Calculated properties

* SnHfPb<sub>2</sub>O<sub>6</sub> (P4/mmm, No. 123): B3LYP calculated smallest direct gap 4.114 eV